Simulation summary

Calculations on Zr<sub>5</sub>AlSb<sub>3</sub> (P6<sub>3</sub>/mcm) with PBEsol, at 300 K with vibrations yield a vibrationally corrected PBEsol equilibrium volume at 300 K of 20.79 Å3/atom.